DFT results

MACE-MPA-0 (machine-learned potential) gives a substitutional Ru impurity at the Sb site (RuSb) in famatinite (Cu3SbS4) (substitution level 1/4) a substitution energy of 0.28 eV.